{"compound": "α-cristobalite SiO2(101) with 4.9 single silanols per nm²", "system": "etch step (*NH)Si(CH3)3 + HCl(g) → *NH2 + SiCl(CH3)3(g) (HCl breaking the last Si-N back bond), 1.63 nm² cell", "method": "transition-state theory on rev-vdW-DF2//r²SCAN+rVV10", "remark": "r2SCAN+rVV10 missed its lab check on barriers; a higher saddle may lie on the way; the saddle covers only a later part of the step", "log₁₀[r(1 Torr, 250 °C)/s⁻¹] for reaction from the gas phase (r per free site)": -1.7, "log₁₀[r(1 Torr, 600 °C)/s⁻¹] for reaction from the gas phase (r per free site)": -0.4, "log10 of the rate constant in s⁻¹ for passage from the adsorbed state through the TS at 25 °C": -5.4, "log10 of the rate constant in s⁻¹ for passage from the adsorbed state through the TS at 250 °C": 2.3, "log10 of the rate constant in s⁻¹ for passage from the adsorbed state through the TS at 600 °C": 6.5}